RbCrV2O7 (space group P2/c)
functional: r2SCAN+U
average vibrational frequency of the rubidium atoms: 82 cm-1
average vibrational frequency of the chromium atoms: 311 cm-1
average vibrational frequency of the vanadium atoms: 365 cm-1
average vibrational frequency of the oxygen atoms: 461 cm-1

tetragonal BeCdGe2P4 (space group I-4, tetragonal)
functional: DFT-r2SCAN
average vibrational frequency of the beryllium atoms: 449 cm-1
average vibrational frequency of the cadmium atoms: 114 cm-1
average vibrational frequency of the germanium atoms: 195 cm-1
average vibrational frequency of the phosphorus atoms: 306 cm-1

triclinic Sr4Ru4O11 (space group P1, triclinic)
functional: DFT-r2SCAN
centroid of the phonon DOS: 292 cm-1
Θ_D from the first moment of the phonon DOS: 560 K
largest phonon DOS gap: 46 cm-1
zero-point vibrational energy: 54.2 meV/atom
c_v at 298 K: 0.421 J g⁻¹ K⁻¹

hexagonal HfMn2 (space group P63/mmc, hexagonal)
functional: DFT-r2SCAN
average vibrational frequency of the hafnium atoms: 117 cm-1
average vibrational frequency of the manganese atoms: 205 cm-1

rock-salt HoSe (space group Fm-3m, cubic)
functional: DFT-r2SCAN
average vibrational frequency of the holmium atoms: 85 cm-1
average vibrational frequency of the selenium atoms: 163 cm-1

Cu2MnGaS4 (space group I-42m)
functional: DFT-r2SCAN
average vibrational frequency of the copper atoms: 130 cm-1
average vibrational frequency of the manganese atoms: 174 cm-1
average vibrational frequency of the gallium atoms: 174 cm-1
average vibrational frequency of the sulfur atoms: 267 cm-1

4H-PbI2 (space group P63mc)
functional: r2SCAN+rVV10
average vibrational frequency of the lead atoms: 58 cm-1
average vibrational frequency of the iodine atoms: 69 cm-1

cubic NiRh2S4 (space group Fd-3m, cubic)
functional: DFT-r2SCAN
average vibrational frequency of the nickel atoms: 189 cm-1
average vibrational frequency of the rhodium atoms: 163 cm-1
average vibrational frequency of the sulfur atoms: 289 cm-1

triclinic Ba2Cu2GaF12 (space group P-1, triclinic)
functional: DFT-r2SCAN
average vibrational frequency of the barium atoms: 88 cm-1
average vibrational frequency of the copper atoms: 251 cm-1
average vibrational frequency of the gallium atoms: 252 cm-1
average vibrational frequency of the fluorine atoms: 285 cm-1

cubic GdAg2In (space group Fm-3m, cubic)
functional: DFT-r2SCAN
average vibrational frequency of the gadolinium atoms: 101 cm-1
average vibrational frequency of the silver atoms: 83 cm-1
average vibrational frequency of the indium atoms: 97 cm-1

ZnSbF7 (space group Imma)
functional: DFT-r2SCAN
average vibrational frequency of the zinc atoms: 183 cm-1
average vibrational frequency of the antimony atoms: 243 cm-1
average vibrational frequency of the fluorine atoms: 312 cm-1

IrVO5 (space group C2/c)
functional: DFT-r2SCAN
centroid of the phonon DOS: 409 cm-1
Θ_D from the first moment of the phonon DOS: 784 K
largest phonon DOS gap: 202 cm-1
zero-point vibrational energy: 76.0 meV/atom
c_v at 298 K: 0.387 J g⁻¹ K⁻¹

Sb3O4Cl (space group P2/c)
functional: DFT-r2SCAN
average vibrational frequency of the antimony atoms: 152 cm-1
average vibrational frequency of the oxygen atoms: 397 cm-1
average vibrational frequency of the chlorine atoms: 122 cm-1

monoclinic NiPdS4 (space group C2/c, monoclinic)
functional: r2SCAN+rVV10
average vibrational frequency of the nickel atoms: 198 cm-1
average vibrational frequency of the palladium atoms: 156 cm-1
average vibrational frequency of the sulfur atoms: 285 cm-1

orthorhombic Ag2BiO3 (space group Pnn2, orthorhombic)
functional: DFT-r2SCAN
average vibrational frequency of the silver atoms: 89 cm-1
average vibrational frequency of the bismuth atoms: 121 cm-1
average vibrational frequency of the oxygen atoms: 350 cm-1

OsTe2 (space group Pa-3)
functional: DFT-r2SCAN
centroid of the phonon DOS: 158 cm-1
Θ_D from the first moment of the phonon DOS: 303 K
largest phonon DOS gap: 0 cm-1
zero-point vibrational energy: 29.4 meV/atom
c_v at 298 K: 0.160 J g⁻¹ K⁻¹